At the r2SCAN ΔSCF on r2SCAN+rVV10 geometries level, a Zr atom (in C4H12N2Zr; bonded to 2 N, and to 4 O of the surface) of the adsorbed product of the step O-H* + O-Zr(NMe2)3* → (O)2Zr(NMe2)2* + HNMe2 (earlier: Zr(NMe2)4 binds at O-H and loses NMe2 as HNMe2) on ZrO₂(1̄11) (monoclinic, hydroxylated, bridging OH at 4.5 nm⁻²) (surface coverage 0.75 nm⁻²) (remark: its lab check passed, but had no case like this; the product may have lower forms; less sure for a transition metal in a compound) shows a core-level Zr 3d5/2 binding-energy shift (relative to the substrate's own line) of -0.94 eV, an initial-state part of the Zr 3d5/2 shift (relative to the substrate's own line) of -0.99 eV and a final-state (screening) part of the Zr 3d5/2 shift (relative to the substrate's own line) of 0.05 eV.